PET-OMat-S+D3(BJ) (machine-learned potential) predicts that Li2TaNbO6 (space group R3) has a mean atomic volume of 10.6 Å³/atom.